Calculated properties

formula, symmetry, case, theory, remark, result
gaseous TaH4⁻, -, "triplet, anion of: tantalum tetrahydride", r²SCAN-D4//ωB97X-D3(BJ), "the singlet is spin-contaminated, so the true gap is probably about twice this", electronic energy of the singlet relative to the triplet 0.39 eV
Pbcn ZrO₂ (011) slab in vacuum (8 cation layers), -, "H₂O adsorbed on both surfaces at 2 per 38 Å² each, indexed to lattice parameters 5.0, 5.6 and 5.2 Å", r²SCAN+rVV10, not checked against measurements; the Pbcn crystal isn't quite a minimum; it may have no barrier to the lower form; only metastable, "effective coordination number in cation layer 1 (counted from the surface, mean of both faces) 5.5; effective coordination number in cation layer 2 (counted from the surface, mean of both faces) 6.0; effective coordination number in cation layer 3 (counted from the surface, mean of both faces) 5.6; effective coordination number in cation layer 4 (counted from the surface, mean of both faces) 5.8"
reaction In(PH₃)(g) → In(g) + PH₃(g), -, -, PBE0-D3(BJ)//ωB97X-D3(BJ), not checked against measurements, bond dissociation energy at 0 K 0.17 eV
fragmentation of an isolated ZrCl₃(OAc) molecule into ZrCl₃⁻ and OAc upon electron attachment, -, -, B2GP-PLYP-D3(BJ)//ωB97X-D3(BJ), not checked against measurements; a ground state's spin is unsure; spin-contaminated, thermochemical threshold energy at 0 K 4.07 eV
hexagonal TaSi₂ (tantalum disilicide), P6₂22, off-center P on Ta's site, r²SCAN, -, relaxation volume (243-site supercell) 2.5 Å³; distance from the defect atom to the nearest Si atom 2.31 Å; displacement of the P defect atom from the center of its site 0.81 Å; Bader charge of the P defect atom -1.02 e
electron-induced loss of a singly charged chlorine cation from gas-phase PbCl₂ leaving neutral PbCl and 2 free electrons, -, -, r²SCAN-D4//ωB97X-D3(BJ), not checked against measurements, thermochemical threshold energy at 0 K 16.48 eV
BF₃ on pristine cubic (bixbyite) Y₂O₃(111), -, "molecular adsorption, coverage 0.52 nm⁻²", ωB97M-V//r²SCAN+rVV10, not checked against measurements, adsorption energy (negative if bound) -2.97 eV
gas-phase reaction AlH3(PH3) → AlH3 + PH3, -, -, PBE0-D3(BJ), -, Al-P distance to the leaving ligand in the reactant 2.515 Å; total Wiberg-Mayer bond order to the leaving ligand 0.58; relaxed force constant of the bond that breaks 62 N/m; Bader charge on the leaving ligand in the reactant 0.01 e; electronic dissociation energy to unrelaxed fragments 89 kJ/mol
free-standing (110) film of 11 cation layers cut from zinc blende (F-43m) ZnO, -, "Miller indices referred to a 4.5 × 4.5 × 4.5 Å cell, clean surface", r²SCAN+rVV10, not checked against measurements, "mean cation Bader charge in cation layer 1 (counted from the surface, mean of both faces) 1.22 e; mean cation Bader charge in cation layer 2 (counted from the surface, mean of both faces) 1.25 e; mean cation Bader charge in cation layer 3 (counted from the surface, mean of both faces) 1.25 e; mean cation Bader charge in cation layer 4 (counted from the surface, mean of both faces) 1.26 e; mean cation Bader charge in cation layer 5 (counted from the surface, mean of both faces) 1.26 e; mean cation Bader charge in cation layer 6 (counted from the surface, mean of both faces) 1.26 e"
Hacac adsorbed on Si-terminated MnP-type RhSi(011) (axes b < a < c), -, Hacac: acetylacetone (enol), detailed balance with unit sticking on optB88-vdW//rev-vdW-DF2, the same calculation in rev-vdW-DF2 missed its lab check on binding energies, log10 of the desorption rate constant in s⁻¹ (200 °C) 2.6; log10 of the desorption rate constant in s⁻¹ (300 °C) 5.3; log10 of the desorption rate constant in s⁻¹ (400 °C) 7.2
the gas-phase reaction TiCl3(NHEt) → TiHCl3 + HN=CHMe, -, -, transition-state theory on ωB97M(2)//PBE0-D3(BJ), not checked against measurements; the saddle lies below the separated products, log10 of the high-pressure rate constant in s⁻¹ (200 °C) -8.5; log10 of the high-pressure rate constant in s⁻¹ (300 °C) -4.8; log10 of the high-pressure rate constant in s⁻¹ (400 °C) -2.1
amorphous SiO₂ surface with an OH density of 4.1 nm⁻², -, "bis(cyclopentadienyl)cobalt adsorbed on a full inhibitor layer of (dimethylamino)trimethylsilane (bound by SiMe3(NMe2) + H* → SiC3H9* + C2H7N; 2.8 per nm²), in-plane cell area 1.45 nm²", HSE06-D3(BJ)//r²SCAN+rVV10, not checked against measurements; one patch of a glass that a learned potential made; the slab has a lower form, molecular adsorption energy (negative if bound) -0.53 eV